[r2SCAN] magnesium hafnium carbide (MgHf2C) in P63/mmc: mean density of states in a window of roughly ±0.2 eV centred on E_F = 0.572 states/eV per atom
[LDA] PtAgCu in P3m1: mean density of states in a window of roughly ±0.2 eV centred on E_F = 0.340 states/eV per atom, avg. Fermi velocity v_F = 8.785 10⁵ m/s
[rVV10] Nb2Ru6B in Fm-3m: mean density of states in a window of roughly ±0.2 eV centred on E_F = 0.740 states/eV per atom
[rMS-RPBEl] W-Ru-Cu-Al compound W2Ru2CuAl3 in P4mm: mean density of states in a window of roughly ±0.2 eV centred on E_F = 0.623 states/eV per atom
[TPSS] HfPdNiAl in F-43m: mean density of states in a window of roughly ±0.2 eV centred on E_F = 0.653 states/eV per atom, avg. Fermi velocity v_F = 4.140 10⁵ m/s
[r2SCAN] Y-Ti-Rh compound YTi2Rh3 in P4/mmm, at the lattice parameters of YHf2Rh3 (remark: doubtful): mean density of states in a window of roughly ±0.2 eV centred on E_F = 0.716 states/eV per atom
[MS1] Na4In2PSb in Amm2: mean density of states in a window of roughly ±0.2 eV centred on E_F = 0.502 states/eV per atom
[PBEsol] AgCu2Pt in Ama2: mean density of states in a window of roughly ±0.2 eV centred on E_F = 0.354 states/eV per atom, G_H = 44.47 GPa, VRH-averaged elastic modulus E = 123.1 GPa, Poisson's ratio ν_H in the Hill approximation = 0.384, polycrystalline longitudinal elastic wave velocity v_l = 4.252 km s⁻¹, transverse sound velocity v_t of the polycrystalline aggregate = 1.848 km s⁻¹
[PBEsol] W3MoRu2 in Cmmm: mean density of states in a window of roughly ±0.2 eV centred on E_F = 0.785 states/eV per atom, ħω_p (directional average) = 4.650 eV, orientationally averaged ρλ figure of merit = 9.657 10⁻¹⁶ Ω m²
[LDA] AgPdAl2 in Fm-3m: mean density of states in a window of roughly ±0.2 eV centred on E_F = 0.199 states/eV per atom
[r2SCAN] La2OCl in R-3m: mean density of states in a window of roughly ±0.2 eV centred on E_F = 0.657 states/eV per atom, avg. Fermi velocity v_F = 4.093 10⁵ m/s, ħω_p (directional average) = 4.407 eV, intraband plasma frequency ω_p (E ∥ ab) = 4.517 eV, Drude ħω_p (c-axis component) = 4.179 eV, orientationally averaged ρλ figure of merit = 12.88 10⁻¹⁶ Ω m²
[HISS] Sr4ZnAu in P4/mmm: mean density of states in a window of roughly ±0.2 eV centred on E_F = 1.166 states/eV per atom
[LAK] Ir-Pt-Ni-Al compound Ir2PtNiAl2 in P4mm: mean density of states in a window of roughly ±0.2 eV centred on E_F = 0.662 states/eV per atom
[LDA] Mn2LaGeSi in I4mm: mean density of states in a window of roughly ±0.2 eV centred on E_F = 0.644 states/eV per atom, spin polarization around the Fermi energy = -3.35 %, maximum local spin moment = 1.673 Bohr magnetons
[optB88-vdW] Ti-Ru-Rh-Al compound TiRu2RhAl2 in Cmmm: mean density of states in a window of roughly ±0.2 eV centred on E_F = 0.377 states/eV per atom
[BEEF-vdW] A15 V3Ir in Pm-3n, -1.5% uniaxial strain along [001]: mean density of states in a window of roughly ±0.2 eV centred on E_F = 0.681 states/eV per atom, strain-induced change in total energy = 4.082 meV atom⁻¹, σ (uniaxial, tension positive) = -6.141 GPa
[PBEsol] IrAg2CuAl4 in P3m1, -1.6% uniaxial strain along [11-20]: mean density of states in a window of roughly ±0.2 eV centred on E_F = 0.231 states/eV per atom, strain-induced change in total energy = 1.567 meV atom⁻¹, σ (uniaxial, tension positive) = -2.037 GPa
[PBEsol] Pd2PtAl in P4/mmm: mean density of states in a window of roughly ±0.2 eV centred on E_F = 0.456 states/eV per atom, avg. Fermi velocity v_F = 6.891 10⁵ m/s, G_H = 66.40 GPa, VRH-averaged elastic modulus E = 180.1 GPa, elastic constant C11 = 296.1 GPa, elastic constant C12 = 138.3 GPa
[HSE12s] Rh2PtCu2Al3 in Cmm2 (remark: doubtful: the k-mesh, or the interpolation on it, may be too coarse): mean density of states in a window of roughly ±0.2 eV centred on E_F = 0.271 states/eV per atom
[rVV10+U] La-Fe compound LaFe2 in Fd-3m: mean density of states in a window of roughly ±0.2 eV centred on E_F = 1.196 states/eV per atom, spin polarization around the Fermi energy = -45.56 %, maximum local spin moment = 2.107 Bohr magnetons
[PBEsol] Mo-Ir-Ni compound Mo2IrNi in Cmmm: mean density of states in a window of roughly ±0.2 eV centred on E_F = 0.821 states/eV per atom, avg. Fermi velocity v_F = 3.915 10⁵ m/s, G_H = 144.4 GPa, VRH-averaged elastic modulus E = 373.3 GPa, ħω_p (directional average) = 6.158 eV, orientationally averaged ρλ figure of merit = 7.269 10⁻¹⁶ Ω m²
[HSE06] L10 NiFe in P4/mmm, +3.6% shear strain between [001] and [100]: mean density of states in a window of roughly ±0.2 eV centred on E_F = 0.273 states/eV per atom, spin polarization around the Fermi energy = -21.91 %, maximum local spin moment = 3.426 Bohr magnetons, strain-induced change in total energy = 3.964 meV atom⁻¹, shear stress = 3.071 GPa; vs lab value: unstrained Fe0.5Ni0.5 (alloy, Fm-3m): ordered moment 2.6 μB (for Fe, neutron diffraction and magnetometry)
[HSE06] Zr-Ga-Al compound Zr6Ga2Al in P-62m: mean density of states in a window of roughly ±0.2 eV centred on E_F = 0.796 states/eV per atom
[BEEF-vdW] Cu-Au-Pd-In compound CuAu2PdIn in P3m1 (remark: doubtful: this method may have relaxed the cell to another structure than the given one): mean density of states in a window of roughly ±0.2 eV centred on E_F = 0.406 states/eV per atom